1. In4AlPAs4 (#44), P = 3 GPa: CHGNet 0.3.0 (machine-learned potential) lowest zone-center optical phonon frequency (negative if imaginary) -27.00 1/cm
2. Mo2GaC MAX phase, -2% [1-100] uniaxial strain: DFT-PBEsol lowest zone-center optical phonon frequency (negative if imaginary) 79.70 1/cm
3. SrSnSeO6 (#149): r2SCAN+D3(BJ) lowest zone-center optical phonon frequency (negative if imaginary) 125.8 1/cm, average electronic part of the relative permittivity 3.335, mean long-wavelength refractive index 1.826, optical birefringence (extraordinary minus ordinary) -0.170
4. YNi2Ge (#166): SevenNet-l3i5 (machine-learned potential) lowest zone-center optical phonon frequency (negative if imaginary) 66.21 1/cm
5. RuNiSi2 (Cm): DFT-PBEsol lowest zone-center optical phonon frequency (negative if imaginary) 159.4 1/cm, total EPC strength λ 0.349, average distance an electron travels between collisions at 300 K 6.117 nm
6. InAlSb2 (#115), -1.6% isotropic strain within the (001) plane: PET-MAD-S 1.6+D3(BJ) (machine-learned potential) lowest zone-center optical phonon frequency (negative if imaginary) 35.46 1/cm
7. TiNiSi2 (#129): PET-OMat-S (machine-learned potential) lowest zone-center optical phonon frequency (negative if imaginary) 149.7 1/cm
8. Ni3Cu (#123): DFT-PBEsol lowest zone-center optical phonon frequency (negative if imaginary) 149.6 1/cm